Task: estimate the PBE result for FeCoW2O8 (space group P2) (+1% biaxial strain in the (001) plane).
Answer: volume per atom 11 A^3/atom

Q: What does r2SCAN+D3(BJ) give for monoclinic HfPtSe$_{4}$ (space group C2/m) (-1.6% biaxial strain in the (100) plane)?
A: The a-axis lattice constant is 13.56 Å, the unit cell dimension b is 3.661 Å, the unit cell dimension c is 6.102 Å, the D$_{calc}$ is 8.224 g cm⁻³, the ⟨d$_{NN}$⟩ is 2.557 Å and the shortest Pt–neighbor distance in the first coordination shell is 2.532 Å.

Task: estimate the PBE+D3(BJ) result for BiSb3Se4Te2 (space group Pm) (+3% biaxial strain in the (001) plane, other dimensions held).
Answer: ⟨d$_{NN}$⟩ 2.863 Å, shortest Se–neighbor distance in the first coordination shell 2.724 Å and maximum distance from Se to its first-shell neighbors 2.999 Å

Q: What does PBEsol give for WMoB4 (space group P-6m2)?
A: The volume per atom is 9 A^3/atom.